First-principles data

According to MACE-MPA-0 (machine-learned potential), N4PSc4Ti (space group Cm) has a volume per atom of 12 Å³ per atom. According to DFT-PBE, chalcopyrite As2MgSn (remark: without LO-TO splitting) has a highest-frequency Γ mode without LO–TO splitting of 276 cm⁻¹. According to DFT (r2SCAN), CoCu2 (space group P-3m1) has a D(E) averaged from about 0.2 eV below to about 0.2 eV above EF of 0.557 states/eV per atom, an average electron speed at the Fermi level of 5.246 10⁵ m/s, a degree of spin polarisation around EF of -49.27 % and a largest local spin magnetic moment μ_spin of 1.912 μ_B. According to DFT-PBEsol, C2NbTa (space group P4/mmm) has a D(E) averaged from about 0.2 eV below to about 0.2 eV above EF of 0.329 states/eV per atom and an average electron speed at the Fermi level of 8.654 10⁵ m/s. At the DFT (r2SCAN) level, AsGa3Sb2 (space group I-4m2) (ε_[001] = -1.2%, uniaxial) shows a theoretical minimum vertical band gap of 0.322 eV. According to WC, HfNi4Si4Zr (space group Cmmm) has a D(E) averaged from about 0.2 eV below to about 0.2 eV above EF of 0.531 states/eV per atom. At the DFT (r2SCAN) level, Al5As6In (space group Cm) shows a theoretical minimum vertical band gap of 2.022 eV. At the rSCAN level, ZrNbIr2 (space group Pm) (on the lattice of ZrNbNi2) shows a D(E) averaged from about 0.2 eV below to about 0.2 eV above EF of 0.550 states/eV per atom and an average electron speed at the Fermi level of 4.720 10⁵ m/s. According to DFT-PBEsol, Hf5N8Si (space group F-43m) has a lowest optical phonon frequency at Γ (imaginary shown as negative) of 49.38 cm⁻¹ and a birefringence (ne − no) of 0.000. At the PET-OMat-S (machine-learned potential) level, LuMo4Nb (space group F-43m) shows an arithmetic mean of the Voigt and Reuss shear moduli of 51.04 GPa, an E_VRH of 140.3 GPa, a stiffness matrix element C11 of 246.7 GPa, a stiffness matrix element C12 of 155.5 GPa and a stiffness matrix element C44 of 55.03 GPa. According to WC, LiHNb2O6 (space group R3) has a volume per atom of 10 Å³ per atom. At the PET-OMat-S (machine-learned potential) level, Mg3S2Se (space group I4/mmm) shows a volume per atom of 19 Å³ per atom. According to DFT-PBEsol, HfO6Pb2Ti (space group Pmm2) has a ΔHf of -2.5 eV atom⁻¹. At the DFT (LDA) level, AsN (space group Cmc21) shows an arithmetic mean of the Voigt and Reuss shear moduli of 45.78 GPa, an E_VRH of 108.2 GPa, a Poisson's ratio νH in the Hill approximation of 0.181, a polycrystalline P-wave velocity of 4.639 km/s and a polycrystalline shear wave velocity of 2.895 km/s. According to GFN1-xTB (tight binding), Al5As4P (space group I-4) ((001)-plane biaxial strain: -3%) (remark: without LO-TO splitting) has a highest-frequency Γ mode without LO–TO splitting of 423 cm⁻¹. At the DFT (LDA) level, Ba6BiNa2O12Sb (space group R-3) shows a hole effective mass (harmonic mean over directions) of 2.187 m₀. According to optB86b-vdW, Nb2S3Se (space group P3m1) has a theoretical electronic band gap of 0.0 eV. According to PBE0@PBE, a 2D form of AsBrZr (uniaxially strained in-plane by -1.2%, normal to a shortest lattice vector) (remark: doubtful) has an electron affinity of 2.8 eV. At the DFT-PBE level, CaCuO12V4 (space group P-1) (ε_biax = +1.5% in the (001) plane, all other strains zero) (remark: doubtful) shows a hole effective mass (harmonic mean over directions) of 3.436 m₀. According to DFT (LDA), a 2D form of Br2Fe (+4% in-plane biaxial strain) has an E_vac − EF of 5.2 eV. At the LAK level, a 2D form of Cd2SSe (remark: doubtful) shows an E_vac − E_VBM of 5.2 eV. At the PET-OMat-S+D3(BJ) (machine-learned potential) level, HgMg3S3Se (space group Pm) (remark: without LO-TO splitting) shows a highest-frequency Γ mode without LO–TO splitting of 355 cm⁻¹. At the rev-vdW-DF2 level, MoNbSe4 (space group P-6m2) shows a D(E) averaged from about 0.2 eV below to about 0.2 eV above EF of 0.491 states/eV per atom. According to MACE-MPA-0 (machine-learned potential), NiSi2 (space group Fm-3m) (-1.5% uniaxial strain along [110]) has a lowest optical phonon frequency at Γ (imaginary shown as negative) of 260.1 cm⁻¹.